Simulation summary

## LuFe2O4 (P1, #1)
r²SCAN+U results
energy separation between the spin-up and spin-down valence band maxima: 0.22 eV
energy of the other spin channel's band edge above the conduction band minimum: 0.17 eV

## LiInUBr6 (P-31c, #163)
r²SCAN+U results
energy separation between the spin-up and spin-down valence band maxima: 0.21 eV
energy of the other spin channel's band edge above the conduction band minimum: 1.04 eV

## Ra2GdTaO6 (Fm-3m, #225)
DFT-r2SCAN results
energy separation between the spin-up and spin-down valence band maxima: 0.11 eV
energy of the other spin channel's band edge above the conduction band minimum: 0.21 eV

## PuP4O12 (C2/m, #12)
r²SCAN+U results
energy separation between the spin-up and spin-down valence band maxima: 0.09 eV
energy of the other spin channel's band edge above the conduction band minimum: 0.95 eV